Simulation summary

Within r2SCAN+rVV10, amorphous Si64Ge27B9 oxide (remark: a learned potential made the glass) is found to have a material density of 2.538 g/cm3, a Young's modulus of 48.2 GPa, a mean cationic coordination number ⟨CN⟩ of 3.93, an average bond distance of 1.640 angstrom and an energy of formation ΔE_f of -2.57 eV/atom.
amorphous 74TiO2·26PbO was studied in r2SCAN+rVV10 (remark: a learned potential made the glass), where its material density equals 5.493 g/cm3, its Young's modulus equals 91.5 GPa, its mean cationic coordination number ⟨CN⟩ equals 5.85, its average bond distance equals 2.124 angstrom and its energy of formation ΔE_f equals -2.95 eV/atom.
a-Si23P7Te50S20 was studied in r2SCAN+rVV10 (remark: a learned potential made the glass), where its material density equals 3.997 g/cm3, its Young's modulus equals 16.5 GPa, its average atomic coordination equals 2.58, its average bond distance equals 2.444 angstrom and its energy of formation ΔE_f equals -0.142 eV/atom.
a-Ge15Sb26Te9Se50 was studied in r2SCAN+rVV10 (remark: a learned potential made the glass), where its material density equals 4.995 g/cm3, its Young's modulus equals 18.7 GPa, its average atomic coordination equals 2.62, its average bond distance equals 2.584 angstrom and its energy of formation ΔE_f equals -0.150 eV/atom.
amorphous 36.5La2O3·54SiO2·9.5Ta2O5 was studied in a learned potential, where its mass density ρ_m equals 5.307 g/cm3, its atom density equals 67.94 atoms/nm³ and its mean cationic coordination number equals 5.984.
Within r2SCAN+rVV10, amorphous Ge29Si21Te42Se8 (remark: a learned potential made the glass) is found to have a material density of 4.653 g/cm3, a Young's modulus of 27.6 GPa, an average atomic coordination of 3.02, an average bond distance of 2.547 angstrom and an energy of formation ΔE_f of 0.0265 eV/atom.
amorphous Ti55Al26La19 was studied in DFT (r2SCAN) (remark: a learned potential made the glass), where its material density equals 4.756 g/cm3, its average atomic coordination equals 12.0, its average bond distance equals 3.062 angstrom and its energy of formation ΔE_f equals -0.0460 eV/atom.
amorphous 29.8Al2O3·20.2Y2O3·38.7SiO2·11.3B2O3 was studied in r2SCAN+rVV10 (remark: a learned potential made the glass), where its material density equals 3.468 g/cm3, its Young's modulus equals 108 GPa, its mean cationic coordination number ⟨CN⟩ equals 4.73, its average bond distance equals 1.915 angstrom and its energy of formation ΔE_f equals -3.24 eV/atom.